(C2H6SBr)2(TeBr6) (P-1) | r²SCAN+D4 | volume per atom: 18.8 Å³ per atom
GeN (P-3m1) | r²SCAN+rVV10 | volume per atom: 13.5 Å³ per atom
CsRu(PO4)2 (C2/m) | r2SCAN | volume per atom: 15.5 Å³ per atom
Si6C8N3F15 (P3) | r²SCAN+rVV10 | volume per atom: 12.2 Å³ per atom